{"formula": "non-crystalline InGaZnO4 formed by cooling at 270 kelvin per picosecond", "case": "O atom (bonded to 2 In and 1 Ga; 3.90 Å from the defect) at an O vacancy holding one H (charge +1; as H on metal; the missing O was bonded to 1 In and 2 Zn; nearest metals Zn at 1.8 Å, In at 2.2 Å, Zn at 2.3 Å, In at 2.8 Å and Ga at 3.1 Å)", "xc": "LAK on r2SCAN geometries", "remark": "such values missed their lab check; a learned potential made the glass; includes a lasting rearrangement of the glass", "¹⁷O NMR quadrupolar coupling parameter C_Q [MHz]": 3.52}